DFT results

According to r²SCAN ΔSCF on HSE06 geometries, a Zn atom (bonded to 4 O at 1.91 to 2.21 Å; 3.9 Å from the defect's centre; 1.8 Å into the amorphous InGaZnO4 from the interface) at an O vacancy with added 2 H (charge +4; 1.8 Å into the amorphous InGaZnO4 from the interface) in a stack of amorphous Al2O3 on amorphous InGaZnO4 (remark: atoms' shifts narrowly missed their lab check; one small model of the interface; includes a wider rearrangement of the stack; atoms move off their sites; the passivant doesn't stay bonded at the defect; the defect has rebonded away from its first site) has a Zn 2p core-level shift relative to the same atom in the defect-free structure of 0.86 eV.
According to CCSD(T)//ωB97X-D3(BJ), the gas-phase dissociative electron attachment e⁻ + WCl2(OH) → WCl2 + OH⁻ (remark: not checked against measurements; a ground state's spin is unsure) has a minimum energy thermochemically required for the reaction at 0 K of 3.03 eV.
According to rev-vdW-DF2, PF3 adsorbed on the Rh(111) surface precovered with 4.0 × 10^14 I atoms/cm² (A = 1.01 nm²) has a total net Bader charge summed over the adsorbate atoms of 0.01 e, a ΔΦ_ads of 0.22 eV and an ω_max of the adsorbate (harmonic) of 795 cm^-1.
At the r²SCAN with semicore states level, an O atom (bonded to 4 Zn at 1.93 to 2.02 Å) in amorphous Ga-Zn-O with Ga:Zn = 1:5 (quenched structure 1, no defects) (remark: such values missed their lab check; a learned potential made the glass) shows an oxygen-17 quadrupolar coupling C_Q of 1.67 MHz.
According to r²SCAN+rVV10, the reaction O-H* + BCl3 → O-BCl2* + HCl on methylated amorphous SiO2 (a model of SiOCH), with 2.8 Si-CH3 and 1.4 OH per nm² (1.45 nm² cell) (remark: one patch of a glass that a learned potential made; the slab may have a lower form) has a qB(reacting O, TS) from Bader charge analysis of -1.58 e, a qB(reacting H, TS) from Bader charge analysis of 0.56 e, a qB(reacting B, TS) from Bader charge analysis of 2.16 e and a qB(reacting Cl, TS) from Bader charge analysis of -0.54 e.
At the PBE0-D3(BJ)//ωB97X-D3(BJ) level, the gas-phase ion-pair formation e⁻ + Mo(CO)5(CNMe) → Mo(CO)5⁺ + CNMe⁻ (as loosely held pieces) + e⁻ (CNMe: methyl isocyanide) (remark: not checked against measurements) shows a minimum energy thermochemically required for the reaction at 0 K of 10.55 eV.
According to LAK on r²SCAN geometries, an In atom (bonded to 6 O; to 5 O without the defect; 3.84 Å from the defect) at interstitial H (charge +1; as a hydroxyl; nearest metals Zn at 2.4 Å, Zn at 2.6 Å, In at 2.7 Å, In at 2.7 Å and In at 2.8 Å) in a-InGaZnO (In:Ga:Zn = 2:2:1) (remark: such values missed their lab check, which had only other elements; a learned potential made the glass) has a ¹¹⁵In C_Q of -268 MHz.
At the PBE0-D3(BJ) level, the gas-phase reaction [Zn(CF3)2]2 → 2 Zn(CF3)2 (remark: not checked against measurements; the dimer is a loose pair) shows a Δ_dissH(298 K) of 34.2 kJ/mol and an entropy change of the reaction at 298 K and 1 bar of 152 J/(mol K).
According to r²SCAN, an interstitial nitrogen atom in monoclinic HfO2 (μ_tot(q = +3) = 0 μB, μ_tot(q = +2) = 1 μB) (remark: this method missed its lab check) has a (2+/3+) charge transition level above the VBM of 0.23 eV and a (2+/3+) charge transition level below the CBM of 4.36 eV.
At the r²SCAN level, N on O's site in amorphous In-Ga-Zn oxide (In:Ga:Zn = 1:4:1) (at an O site originally bonded to Ga at 1.85 Å, Ga at 1.91 Å, Ga at 2.01 Å) (remark: a learned potential made the glass; not checked against measurements, and a related check on crystals missed; the RPA puts such levels lower in energy; one site in one model) shows a (−/+) charge transition level below the CBM of 0.45 eV.
At the r²SCAN + Boltzmann transport with a constant mean free path level, WTe2 (Pmn21) (r2SCAN-relaxed structure, a < b < c) (remark: not checked against measurements; without dispersion, so weakly bound layers or chains may lie too far apart; its Fermi surface is small, so slight doping could change this greatly) shows a [ρ(B) − ρ(0)]/ρ(0) (orbital, B ⊥ J, mean of three axes, Bλ = 100 T nm) of 3.9 %, a [ρ(B) − ρ(0)]/ρ(0) (orbital, B ⊥ J, mean of three axes, Bλ = 1000 T nm) of 150 %, an orbital Δρ/ρ (B ∥ I, three-axis average, Bℓ = 100 T nm) of 1.2 % and an orbital Δρ/ρ (B ∥ I, three-axis average, Bℓ = 1000 T nm) of 13 %.
According to r²SCAN, a Zn atom (bonded to 4 O; 3.84 Å from the defect) at an O vacancy (charge 0; the missing O was bonded to 3 Ga; nearest metals Ga at 1.7 Å, Ga at 1.9 Å, Ga at 2.4 Å, Ga at 2.8 Å and Zn at 3.3 Å) in amorphous InGaZnO4 quenched at 3 K/ps (remark: not checked against measurements; a learned potential made the glass; with the core hole its sign may differ) has an initial-state chemical shift of the Zn 1s binding energy from its mean in the defect-free film of -0.02 eV and a Zn 1s binding energy shift in the initial-state approximation, relative to the same atom without the defect of 0.16 eV.
According to r²SCAN, planar-constrained hexagonal h-GaN with 4.17% of the cations replaced by B (in-plane lattice fixed to that of wurtzite (0001) at -2% biaxial strain, one Ga46B2N48 special quasirandom structure) (remark: not checked against measurements) has an energy referenced to the wurtzite film of 604.3 meV per formula unit.
At the scalar-relativistic r²SCAN level, a pair of neutral Na and Cs atoms in vacuum (energetically most favorable electronic state identified) shows an energy of the HOMO with the atoms 0.6 Å apart of -3.35 eV, an energy of the HOMO with the atoms 0.7 Å apart of -2.99 eV, an energy of the HOMO with the atoms 0.8 Å apart of -3.03 eV, an energy of the HOMO with the atoms 0.9 Å apart of -3.05 eV, an energy of the HOMO with the atoms 1 Å apart of -3.05 eV and an energy of the HOMO with the atoms 1.1 Å apart of -3.06 eV.
At the rev-vdW-DF2 level, Ru(Me-amd)2(CO) adsorbed on Ru(10-15) (Me-amd: N,N'-dimethylacetamidinate) (remark: this method missed its lab check; some starts fell apart, so it may be short-lived) shows a formation energy relative to Ru(s), CH4(g), NH3(g), H2O(g) and H2(g) of 5.83 eV.
At the rev-vdW-DF2//r²SCAN+rVV10 level, the etch step (*Si)3Si• + FNO(g) → (*Si)3SiF + NO(g) (the dangling bond taking F from FNO) on Si(111), with one H on each top Si atom (1.15 nm² cell) (remark: not checked against measurements) shows an initial-state adsorption energy Ead (negative for binding) of -1.27 eV.